Within r2SCAN meta-GGA, MgB₁₂H₉(1 1 1) surface [C2/m] (remark: perhaps lowered by a distortion) is found to have a surface energy per unit area of 0.72 J/m².
Within r2SCAN meta-GGA, ordered NaBa₂I₀.₂₅Br₀.₇₅O₆ [Pm3̄m] is found to have a theoretical density of 5.78 g cm⁻³, an energy relative to competing phases of 46 meV per atom and a cohesive energy of the solid of 4.02 eV per atom.
Si₈C₇ONH [P3m1] was studied in r2SCAN meta-GGA, where its magnetic moment equals 0.00 μB per atom.
Within r2SCAN+U, Ni2PtF6 [P42/mnm] is found to have a bulk modulus of 112 GPa.
Within r2SCAN+U+rVV10, Sn₂VO₅ [C2/m] (remark: the magnetic order is undecided) is found to have a maximum on-site magnetic moment of 1.68 μB, a saturation magnetization of 0.29 T and an unsigned degree of spin polarisation at E_F of 38 %.
Within r2SCAN meta-GGA, Cr₃Pt [Pm3̄n] is found to have a magnetic moment of 0.00 μB per atom.
Within PBEsol+DMFT at 600 K with a fixed double counting, paramagnetic, Nb₁₂Mn₁₂Ge₃Si₅B₄ [P6̄] (double counting: fixed, bands: pbesol, kelvin: 600) is found to have a PM-state E_gap (DMFT) of 0.0 eV, a mass renormalisation factor within DMFT of 2.17, a Sommerfeld coefficient γ per formula unit from DMFT of 113.3 mJ/(mol K²), a DMFT long-time local moment along one axis in the paramagnetic state, maximum over sites of 1.02 μB and a highest DMFT-calculated instantaneous local moment along the quantization axis of 2.29 μB.
Within r2SCAN+U+rVV10, Bi2NiHfO6 [P21/c] is found to have a formation energy per atom of -2.05 eV per atom.